Compound, Symmetry, Case, Functional, Remark, Result
trigonal gallium aluminum nitride (Ga3AlN4), No. 156, -, DFT-PBE, -, Debye characteristic temperature from elastic data 662.9 K
orthorhombic ZnCdSSe, No. 26, -1.2% uniaxial strain along [010], DFT-PBEsol, doubtful, static relative permittivity 10.1